Computed values

Crystal & Method & Remark & Allen–Feldman thermal conductivity κAF at room temperature [W/mK] & Thermal diffusivity a (T = 300 K) [mm²/s] \\
\hline
glassy (ZnO)0.402(In2O3)0.149(SiO2)0.299(HfO2)0.149 & r2SCAN+rVV10 & a learned potential made the glass; this method failed its lab check; its conductivities tend to be low & 0.670 & 0.275 \\
glassy (ZrO2)0.919(Ta2O5)0.049(La2O3)0.032 & r2SCAN+rVV10 & a learned potential made the glass; this method failed its lab check; its conductivities tend to be low & 0.957 & 0.387 \\
glassy Ge22Sb20Se19S39 (at.%) & r2SCAN+rVV10 & a learned potential made the glass; this method failed its lab check; its conductivities tend to be low & 0.180 & 0.130 \\
glassy Ge42P8Te19Se31 (at.%) & r2SCAN+rVV10 & a learned potential made the glass; this method failed its lab check; its conductivities tend to be low & 0.170 & 0.121 \\